CsCl-type RbCl, +2.4% biaxial strain in (110), no Poisson relaxation by PBEsol -> mean distance to the nearest neighbour 3.394 Å, shortest distance from Rb to its first shell of neighbours 3.394 Å, longest distance from Rb to its first shell of neighbours 3.448 Å
tetragonal WSe3 [P4/ncc] by revTPSS -> computed band gap 0.57 eV